DFT-HSE06 gives Mg2MoO5 (Cmcm) a calculated bandgap of 3.1 eV.

MACE-MPA-0 (machine-learned potential) gives Zr2TaN3 (Immm) a modulus of rigidity (Hill average) of 86.68 GPa, an isotropic Young's modulus in the Voigt–Reuss–Hill (VRH) scheme of 236.2 GPa, a Poisson's ratio νH in the Hill approximation of 0.362, a longitudinal wave speed cL in a polycrystal of 6.485 km s⁻¹, a polycrystalline transverse sound velocity of 3.011 km s⁻¹ and a ΘD (elastic) of 444.3 K.

DFT-PBEsol predicts that Zn5SeTe4 (Imm2) has a lowest optical phonon frequency at Γ (imaginary shown as negative) of 43.02 cm⁻¹.

DFT-r2SCAN predicts that V2CSn (R-3m) has a ρ0λ within the basal plane of 7.651 10⁻¹⁶ Ω m² and a ρ0λ along c of 13.37 10⁻¹⁶ Ω m².

WC predicts that ordered In0.25Ga0.75P (Pm) (at 6 GPa) has a calculated bandgap of 1.2 eV.

Stillinger-Weber (force field) predicts that Cd3Hg2S4Te (Imm2) (+3% biaxial strain in the (100) plane) has a lowest optical phonon frequency at Γ (imaginary shown as negative) of 42.70 cm⁻¹.

PET-MAD-S 1.6 (machine-learned potential) gives MgPb3S3Se (R3m) an incompressibility of 58 GPa.

DFT (LDA) predicts that PtNi5 (P-6m2) (-1.5% biaxial strain in the (0001) plane) has a mean density of states in a window of roughly ±0.2 eV centred on EF of 1.974 states/eV per atom, a DOS spin polarization near EF of -79.15 %, a maximum local spin moment of 0.623 μ_B, a strain energy of 6.993 meV atom⁻¹ and a ⟨σ∥⟩ (tension positive) of -6.810 GPa.

r²SCAN+SOC predicts that Lu2SiS (R-3m) has a mean density of states in a window of roughly ±0.2 eV centred on EF of 0.225 states/eV per atom and a Fermi-surface average of vF of 5.204 10⁵ m/s.

DFT-r2SCAN predicts that CaLaNb2O6 (R32) has a ΔHf of -3.0 eV atom⁻¹.

PET-OMat-S (machine-learned potential) predicts that CaYIr4 (F-43m) (+3% biaxial strain in the (001) plane, other dimensions held) has a strain energy of 36.63 meV atom⁻¹ and a ⟨σ∥⟩ (tension positive) of 9.858 GPa.

SevenNet-l3i5 (machine-learned potential) predicts that WRu3Ge4 (R3) has a mean atomic volume of 15 A^3/atom.